{"compound": "amorphous InGaO_x (In/Ga = 1/5)", "system": "12 In atoms, melt-quench model no. 8, without defects", "method": "LAK on r²SCAN geometries", "remark": "such values missed their lab check, which had only other elements; a learned potential made the glass", "absolute indium-115 quadrupolar coupling C_Q averaged over all indium atoms [MHz]": 220, "¹¹⁵In QCC C_Q (mean magnitude over the 5 atoms with an oxygen coordination number of 5) [MHz]": 224, "¹¹⁵In QCC C_Q (mean magnitude over the 6 atoms with an oxygen coordination number of 6) [MHz]": 215}